low-density amorphous structure of InGaZnO4 at 5.53 grams per cubic centimetre, O atom (bonded to 1 Ga and 2 Zn; to 2 Ga and 1 Zn without the defect; 3.50 Å from the defect) at an O vacancy holding one H (charge +1; as H on metal; the missing O was bonded to 2 In, 1 Ga and 1 Zn; nearest metals Ga at 1.8 Å, In at 2.2 Å, In at 2.6 Å, Zn at 3.6 Å and Zn at 3.7 Å)
functional: LAK on r2SCAN geometries
remark: such values missed their lab check; a learned potential made the glass; includes a lasting rearrangement of the glass
¹⁷O C_Q: 3.86 MHz